Simulation summary

Task: estimate the ωB97M-V/SMD//B3LYP-D4 with no outer waters result for [Cd(C2H4O7P2)(H2O)4]²⁻(aq) (distorted octahedral, singlet, ligand bound by 2 phosphoryl O, protonated at alcohol O; ligand, in any protonation state: 1-hydroxyethane-1,1-diphosphonate).
Answer: IAO partial charge of Cd 1.57 e, intrinsic atomic orbital charge on the 1-hydroxyethane-1,1-diphosphonate ligand -3.52 e, average H2O ligand charge (IAO) -0.01 e and net atomic charge of the most positive H from IAO population analysis 0.431 e

Q: What does ωB97M-V/SMD//B3LYP-D4 with no outer waters give for aqueous [Cd(HO2)(H2O)5]⁺ (octahedral, singlet, ligand bound by 1 O, protonated at O; ligand, in any protonation state: peroxide) (remark: a structure keeps a stray imaginary mode)?
A: The IAO partial charge of Cd is 1.58 e, the IAO-derived net charge of bound HO2 is -0.80 e, the average H2O ligand charge (IAO) is 0.04 e and the net atomic charge of the most positive H from IAO population analysis is 0.432 e.

Q: What does ωB97M-V/SMD//B3LYP-D4 with no outer waters give for aqueous-phase [CdCl3(H2O)3]− (distorted octahedral singlet complex)?
A: The IAO partial charge of Cd is 1.46 e, the IAO atomic charge averaged over the Cl ligands is -0.84 e, the average H2O ligand charge (IAO) is 0.02 e and the net atomic charge of the most positive H from IAO population analysis is 0.417 e.

Task: estimate the ωB97M-V/SMD//B3LYP-D4 with no outer waters result for Cd(C6H5N3)(H2O)5²⁺ (aq) (octahedral, singlet, ligand bound by 1 ring N, protonated at ring N; ligand, in any protonation state: benzotriazole).
Answer: IAO partial charge of Cd 1.59 e, intrinsic atomic orbital charge on the benzotriazole ligand 0.13 e, average H2O ligand charge (IAO) 0.06 e and net atomic charge of the most positive H from IAO population analysis 0.433 e

Q: What does ωB97M-V/SMD//B3LYP-D4 with no outer waters give for Cd(NH2OH)(H2O)5²⁺ (aq) (octahedral, singlet, ligand bound by 1 amine N, protonated at O on N; ligand, in any protonation state: hydroxylamine)?
A: The IAO partial charge of Cd is 1.58 e, the IAO-derived net charge of bound NH2OH is 0.13 e, the average H2O ligand charge (IAO) is 0.06 e and the net atomic charge of the most positive H from IAO population analysis is 0.433 e.

Q: What does ωB97M-V/SMD//B3LYP-D4 with no outer waters give for aqueous [Cd(OH)(H2O)5]⁺ (octahedral, singlet)?
A: The IAO partial charge of Cd is 1.57 e, the average H2O ligand charge (IAO) is 0.05 e, the sum of IAO atomic charges over the OH ligand is -0.83 e and the net atomic charge of the most positive H from IAO population analysis is 0.429 e.

Task: estimate the ωB97M-V/SMD//B3LYP-D4 with no outer waters result for [Cd(HO2)2(H2O)4] in water (octahedral, singlet, ligand bound by 2 O, protonated at O ×2; ligand, in any protonation state: peroxide).
Answer: IAO partial charge of Cd 1.55 e, mean IAO partial charge per coordinated HO2 -0.79 e, average H2O ligand charge (IAO) 0.01 e and net atomic charge of the most positive H from IAO population analysis 0.427 e